Simulation summary

## Hf$_{0.5}$Zr$_{0.5}$O$_{2}$ in the orthorhombic Pbcn structure with 6.25% Al and 6.25% Ta substitution on the cation sublattice, ε$_{xx}$ = ε$_{yy}$ = 0% referred to the polar phase's (001) plane, this phase's own lowest-energy orientation, one SQS realization, Hf$_{14}$Zr$_{14}$Al$_{2}$Ta$_{2}$O$_{64}$
r²SCAN+rVV10 results
CN_eff(Al): 5.9
average length of bonds to Al: 1.970 Å
CN_eff(Hf): 5.8
average length of bonds to Hf: 2.091 Å
CN_eff(Zr): 5.8
average length of bonds to Zr: 2.109 Å

## Al/Si co-doped o-HfO$_{2}$ (nonpolar Pbcn, 12.5 cation% Al, 6.25 cation% Si, 3.12% of O sites vacant for charge compensation), no applied stress, one SQS realization with cell contents Hf$_{26}$Al$_{4}$Si$_{2}$O$_{62}$
r²SCAN+rVV10 results
CN_eff(Al): 5.2
average length of bonds to Al: 1.905 Å
CN_eff(Hf): 5.7
average length of bonds to Hf: 2.075 Å
CN_eff(Si): 4.4
average length of bonds to Si: 1.690 Å

## Ca-Hf co-doped h-BN-like AlN (8.33% Ca, 8.33% Hf of cation sites), constrained to be planar, ε$_{xx}$ = ε$_{yy}$ = 0% referred to the wurtzite phase's (0001) plane, one SQS realization, Al$_{40}$Ca$_{4}$Hf$_{4}$N$_{48}$
r²SCAN+rVV10 results
CN_eff(Al): 3.4
average length of bonds to Al: 1.837 Å
CN_eff(Ca): 4.5
average length of bonds to Ca: 2.165 Å
CN_eff(Hf): 4.4
average length of bonds to Hf: 2.033 Å

## Zn-Mo co-doped h-BN-like AlN (25% Zn, 8.33% Mo of cation sites), constrained to be planar, no applied stress, one SQS realization with cell contents Al$_{32}$Zn$_{12}$Mo$_{4}$N$_{48}$
r²SCAN+rVV10 results
remark: an electronic state is unsure
CN_eff(Al): 4.3
average length of bonds to Al: 1.935 Å
CN_eff(Mo): 4.1
average length of bonds to Mo: 1.933 Å
CN_eff(Zn): 4.5
average length of bonds to Zn: 2.055 Å

## Zn-Zr co-doped h-BN-like AlN (16.7% Zn, 16.7% Zr of cation sites), constrained to be planar, ε$_{xx}$ = ε$_{yy}$ = -2% referred to the wurtzite phase's (0001) plane, one SQS realization, Al$_{32}$Zn$_{8}$Zr$_{8}$N$_{48}$
r²SCAN+rVV10 results
CN_eff(Al): 3.3
average length of bonds to Al: 1.802 Å
CN_eff(Zn): 3.1
average length of bonds to Zn: 1.895 Å
CN_eff(Zr): 3.9
average length of bonds to Zr: 2.018 Å

## layered hexagonal (held flat) AlN with Mg on 8.33% of the cation sites and Si on 8.33% of the cation sites, clamped to the wurtzite phase's (0001) plane at 0% biaxial strain, one quasi-random Al40Mg4Si4N48 cell
r²SCAN+rVV10 results
CN_eff(Al): 3.6
average length of bonds to Al: 1.825 Å
CN_eff(Mg): 3.9
average length of bonds to Mg: 1.939 Å
CN_eff(Si): 3.5
average length of bonds to Si: 1.735 Å

## vacancy-compensated Si-doped AlN in the layered hexagonal phase, kept flat, with 6.25% Si and 2.08% vacancies per cation site, ε$_{xx}$ = ε$_{yy}$ = -3% referred to the wurtzite phase's (0001) plane, one SQS realization, Al$_{44}$Si$_{3}$N$_{48}$
r²SCAN+rVV10 results
CN_eff(Al): 3.2
average length of bonds to Al: 1.760 Å
CN_eff(Si): 3.5
average length of bonds to Si: 1.671 Å
CN_eff(N): 3.2
average length of bonds to N: 1.754 Å

## Al-doped tetragonal (P42/nmc) ZrO$_{2}$ with Al on 12.5% of cation sites and compensating vacancies on 3.12% of O sites, ε$_{xx}$ = ε$_{yy}$ = -2% referred to the polar phase's (111) plane, this phase's own lowest-energy orientation, one SQS realization, Zr$_{28}$Al$_{4}$O$_{62}$
r²SCAN+rVV10 results
remark: the tetragonal cell is distorted, and is tetragonal only on average
CN_eff(Al): 4.2
average length of bonds to Al: 1.814 Å
CN_eff(Zr): 6.6
average length of bonds to Zr: 2.140 Å
CN_eff(O): 3.1
average length of bonds to O: 2.084 Å

## (Be, Ti)-codoped AlN in the rocksalt structure (12.5% and 12.5% of cation sites, respectively), no applied stress, one SQS realization with cell contents Al$_{36}$Be$_{6}$Ti$_{6}$N$_{48}$
r²SCAN+rVV10 results
CN_eff(Al): 5.9
average length of bonds to Al: 2.018 Å
CN_eff(Ti): 5.6
average length of bonds to Ti: 2.030 Å
CN_eff(Be): 3.2
average length of bonds to Be: 1.793 Å

## Mg-Si co-doped h-BN-like AlN (16.7% Mg, 16.7% Si of cation sites), constrained to be planar, ε$_{xx}$ = ε$_{yy}$ = 0% referred to the wurtzite phase's (0001) plane, one SQS realization, Al$_{32}$Mg$_{8}$Si$_{8}$N$_{48}$
r²SCAN+rVV10 results
CN_eff(Al): 3.5
average length of bonds to Al: 1.826 Å
CN_eff(Mg): 4.1
average length of bonds to Mg: 1.966 Å
CN_eff(Si): 3.4
average length of bonds to Si: 1.718 Å

## layered hexagonal (held flat) AlN with Be on 4.17% of the cation sites and Si on 4.17% of the cation sites, stress-free, one quasi-random Al44Be2Si2N48 cell
r²SCAN+rVV10 results
CN_eff(Al): 4.6
average length of bonds to Al: 1.938 Å
CN_eff(Be): 3.8
average length of bonds to Be: 1.846 Å
CN_eff(Si): 4.4
average length of bonds to Si: 1.824 Å

## zinc blende AlN co-doped with 12.5% Li and 12.5% P on the cation sites, no applied stress, one SQS realization with cell contents Al$_{36}$Li$_{6}$P$_{6}$N$_{48}$
r²SCAN+rVV10 results
CN_eff(Al): 3.8
average length of bonds to Al: 1.874 Å
CN_eff(P): 3.6
average length of bonds to P: 1.665 Å
CN_eff(Li): 3.7
average length of bonds to Li: 1.997 Å

## wurtzite AlN with Fe on 25% of the cation sites, stress-free, one quasi-random Al36Fe12N48 cell
r²SCAN+rVV10 results
remark: an electronic state is unsure
CN_eff(Al): 4.0
average length of bonds to Al: 1.891 Å
CN_eff(Fe): 4.0
average length of bonds to Fe: 1.968 Å
CN_eff(N): 4.0
average length of bonds to N: 1.908 Å